Simulation summary

Formula  Case  Functional  Remark  Marcus capture barrier (electron capture at charge +1) [eV]  Classical capture barrier from the configuration-coordinate curves (hole capture at charge 0) [eV]  Marcus capture barrier (hole capture at charge 0) [eV]
zinc-blende SiGe  Si-site N, an ordered alloy, net spin 0 μB at charge +1 and 1 μB at charge 0  DD-r2SCAN  such barriers missed their lab check, and real ones can be far lower  2.33  1.11  1.07